Computed values

| compound | symmetry | system | theory | remark | result |
|---|---|---|---|---|---|
| tetragonal titanium(III) oxyfluoride (TiOF) | #123 | - | r2SCAN meta-GGA | - | formation energy -3.40 eV per atom |
| tetragonal BeRaS4Si | #82 | - | r2SCAN meta-GGA | - | density 3.96 g/cm³; energy above competing phases 8 meV/atom; cohesive energy 4.53 eV/atom |
| orthorhombic lithium metatitanate (Li2TiO3) | #71 | - | r2SCAN+U | - | bulk modulus 136 GPa |
| rhombohedral vanadium tungsten boride VW2B6 | #166 | - | r2SCAN meta-GGA | - | bulk modulus 322 GPa |
| cubic PdPtCu6 intermetallic | #225 | spin-orbit: if heavy | Ziman's formula (on r2SCAN's electron-phonon coupling, with PBEsol's spin-orbit correction) | - | rise of the phonon-limited resistivity with temperature at 300 K in r2SCAN, with any correction for spin-orbit coupling 0.362 % per K |
| tetragonal barium palladium carbide BaPdC2 | #76 | - | HSE06 hybrid DFT | - | computed least direct gap 2.10 eV |
| orthorhombic barium lanthanum gallium oxide BaLaGaO4 | #19 | (010) surface plane | r2SCAN meta-GGA | - | surface energy 1.09 J/m² |
| orthorhombic mercury niobium oxide HgNb2O6 | #60 | - | r2SCAN meta-GGA | - | bulk modulus 129 GPa |
| hexagonal thorium iridium antimonide ThIrSb | #189 | - | r2SCAN meta-GGA | - | density 13.01 g/cm³; energy above competing phases 165 meV/atom; cohesive energy 6.09 eV/atom; states at Fermi level 0.50 per eV per atom |
| cubic ScTaMn3Co intermetallic | #198 | - | r2SCAN meta-GGA | - | bulk modulus 127 GPa |
| Tm3O4F | C2/c | - | HSE06 hybrid DFT | 4f levels left out | computed band gap 5.65 eV |
| rhombohedral B2CTh | #166 | spin-orbit: if heavy | Ziman's formula (on r2SCAN's electron-phonon coupling, with PBEsol's spin-orbit correction) | - | rise of the phonon-limited resistivity with temperature at 300 K in r2SCAN, with any correction for spin-orbit coupling 0.461 % per K |
| tetragonal palladium copper hydride Pd4Cu3H3 | #107 | - | r2SCAN+rVV10 | - | density 10.16 g/cm³; energy above competing phases 22 meV/atom |
| Sr2Zr7O16 | P-1 | - | PBEsol, harmonic | - | lowest optical phonon at Γ (negative if imaginary) by PBEsol 102 cm⁻¹; highest phonon at Γ without the LO shift by PBEsol 734 cm⁻¹; lowest phonon among the waves that double the cell (negative if imaginary) by PBEsol 43 cm⁻¹; most imaginary phonon (negative, or 0 if there is none) by PBEsol 0 cm⁻¹; top of the phonon spectrum by PBEsol 739 cm⁻¹; mean phonon frequency by PBEsol 344 cm⁻¹ |
| orthorhombic cobalt nickel boride Co3NiB2 | #28 | - | r2SCAN meta-GGA | - | volume 8.6 Å³ per atom |
| rhombohedral La2N3NbO3Ti | #146 | - | HSE06 hybrid DFT | - | computed least direct gap 2.51 eV; computed band gap with spin-orbit coupling 2.41 eV |
| stannite Cu2GeTe4Zn | - | temperature: 300, bands: hse06, doping: 20 | Boltzmann transport in two models of scattering (r2SCAN's bands fitted to HSE06's, with spin-orbit coupling) | - | two-signed Seebeck coefficient at 300 K -63 μV/K |
| cubic ordered Ta0.75Nb0.25Tc | #229 | (110) surface plane | r2SCAN meta-GGA | - | surface energy 3.15 J/m² |
| hexagonal palladium phosphide PdP | #194 | - | G0W0@r2SCAN | - | lifetime of electrons at 2 eV by G0W0 6.1 fs; inelastic mean free path of electrons at 2 eV by G0W0 3.7 nm; inelastic mean free path of electrons at 5 eV by G0W0 2.4 nm; lifetime of holes at 2 eV by G0W0 7.9 fs; inelastic mean free path of holes at 2 eV by G0W0 4.9 nm |
| rhombohedral Ca3Se2Te3Y2 | #160 | - | r2SCAN meta-GGA | - | density 4.88 g/cm³; energy above competing phases 27 meV/atom; cohesive energy 4.57 eV/atom; states at Fermi level 0.18 per eV per atom |
| DyCuAl3 | I4mm | - | r2SCAN meta-GGA | 4f moments left out | net magnetic moment 0.00 μB per atom |
| triclinic lanthanum lutetium thorium nitride La2LuTh4N7 | #1 | - | r2SCAN meta-GGA | - | bulk modulus 162 GPa |
| calcite-type gallium borate | - | - | r2SCAN+rVV10 | - | bulk modulus 220 GPa |
| orthorhombic Ge2O36PdSr18Ti6 | #69 | - | r2SCAN meta-GGA | - | volume 13.5 Å³ per atom |
| alpha-tantalum hemicarbide | #164 | (0001) surface plane | r2SCAN meta-GGA | - | work function 4.95 eV |
| cubic Sc3TiCo4 intermetallic | #229 | - | r2SCAN, at 300 K with vibrations | - | volume at 300 K with vibrations by r2SCAN 15.06 Å³ per atom |
| Si2O | P63/mmc | - | r2SCAN+D4 | - | shear modulus 55 GPa; Young's modulus 139 GPa |
| monoclinic As2S2Se | #14 | - | AMSET without the carriers' screening of phonons (r2SCAN's bands fitted to HSE06's, with spin-orbit coupling) | - | share of polar phonons in the pure crystal's scattering of electrons at 600 K 95 %; ratio of the best axis's peak power factor with electrons at 600 K by AMSET to the worst axis's at that doping 5.2; peak power factor with electrons at 600 K by AMSET along the best axis 12.9 μW/(cm K²); conductivity with 10¹⁹ electrons per cm³ at 600 K by AMSET 31 S/cm; mobility with 10¹⁹ electrons per cm³ at 600 K by AMSET 20 cm²/(V s) |
| hexagonal silver gold antimonide Ag3Au2Sb | #189 | (10-10) surface plane | r2SCAN+rVV10 | - | work function 4.47 eV |
| GaAlTe2 | R3m | - | r2SCAN+rVV10 | - | computed band gap 1.02 eV |
| orthorhombic mercury cadmium beryllium telluride HgCd2BeTe4 | #25 | carriers: holes | a model fitted to full electron-phonon transport (PBEsol, on bands fitted to HSE06's, with spin-orbit coupling) | - | best power factor with holes, as a mean over directions, by a model fitted to full matrix elements 8.0 μW/(cm K²) |
| tetragonal zinc bismuth antimonide Zn2BiSb3 | #76 | - | r2SCAN+rVV10 | - | bulk modulus 44 GPa |